α-cristobalite SiO₂(101) slab bearing 4.9 single silanols (≡Si-OH) per square nanometer of surface, band of the Si-O stretch of OH bonded to Hf and Si (mixed with the torsion of OH bonded to Si; 2 modes per cell) at the reacting site before the step Hf-O-H* + TiCl4 → Hf-O-TiCl3* + HCl (earlier: HfCl4 binds at O-H and loses Cl as HCl, then H2O replaces the grafted group's Cl with OH, releasing HCl (three times)), 1.6 nm² cell by rev-vdW-DF2 (remark: not checked against measurements) → infrared intensity (per cell, field normal to the surface) 20 km/mol